Simulation summary

## dissociation of adsorbed CH3C(O)2CHC(CH2)O into adsorbed CH3C(O)2CHC(CH)O and H on Ru(10-15)
harmonic transition-state theory on RPBE//rev-vdW-DF2 results
log10 of the rate constant of the forward reaction in s⁻¹ at 200 °C: 2.7
log10 of the rate constant of the forward reaction in s⁻¹ at 300 °C: 4.6
log10 of the rate constant of the forward reaction in s⁻¹ at 400 °C: 5.9
lg(k_rev/s⁻¹) at 300 °C, site-normalised, unit coverages: 5.7